Crystal	Space group	System	Theory	Relative volume variation [%]
SiIn	I-4m2, no. 119	at 2 GPa	PBEsol	-2.693
TaMoC2	R-3m, no. 166	at 3 GPa	PBE	-0.898
TiMo	R-3m, no. 166	at 6 GPa	r2SCAN	-3.264
ThAu2	P6/mmm, no. 191	at 1.5 GPa	r2SCAN	-1.304
Al2B2N3Sb	P3m1, no. 156	at 15 GPa	PBEsol	-7.629
NbTaCSi	R3m, no. 160	at 10 GPa	r2SCAN	-4.406
TaVS5	I4mm, no. 107	at 4 GPa	PBEsol	-7.313
TaWSe2Te2	P-6m2, no. 187	at 6 GPa	rev-vdW-DF2	-9.815
TiYSc2O6	R32	at 15 GPa	PBE	-9.290
BaSn2PAs	P4mm, no. 99	at 1.5 GPa	r2SCAN	-3.959
B11 TiCu	-	at 2 GPa	PBE	-1.469
Pb2HgSe3	P-3m1, no. 164	at 3 GPa	PBE	-5.179
Sr3HfTi2O9	P4/mmm, no. 123	at 2.5 GPa	PBEsol	-1.338
GeSnO2	P4/nmm, no. 129	at 4 GPa	rev-vdW-DF2	-8.819
Fe4STe3	I4mm, no. 107	at 3 GPa	PBE+D3(BJ)	-4.935
Ga4PBi2Sb	I-42m, no. 121	at 1.5 GPa	PBEsol	-2.663
Y3CF5	P-62m, no. 189	at 4 GPa	r2SCAN	-5.095
HfSnO4	P4/mmm, no. 123	at 4 GPa	r2SCAN	-1.573
BaCaZr2O6	P4/mmm, no. 123	at 2 GPa	PBE	-1.270
LaYSc2O6	R32	at 8 GPa	PBE	-4.789
CdSnO2	P4/nmm	at 1 GPa	rev-vdW-DF2	-2.736
Sr2HfTiO6	P4/mmm, no. 123	at 12 GPa	PBEsol	-5.741
InGa3Te2Se2	P3m1, no. 156	at 2 GPa	PBE+D3(BJ)	-5.707
Ga4Al2N3P3	P3m1, no. 156	at 9 GPa	PBEsol	-6.606
BaCaOSe	P4/mmm	at 3 GPa	PBE	-5.271
moschelite (HgI)	-	at 3 GPa	r2SCAN+D3(BJ)	-11.83
PbAl2ZrO6	P4/mmm, no. 123	at 8 GPa	PBEsol	-3.491
HfZr2TiO8	P-42m, no. 111	at 2.5 GPa	PBEsol	-1.043
PbSiCSn	P3m1, no. 156	at 4 GPa	rev-vdW-DF2	-4.972
SrAl2ZrO6	P4/mmm, no. 123	at 4 GPa	r2SCAN	-1.788
HgAlO2	R-3m, no. 166	at 4 GPa	PBEsol	-2.780
beta-cristobalite SiO2	I-42d, no. 122	at 2.5 GPa	PBE	-9.084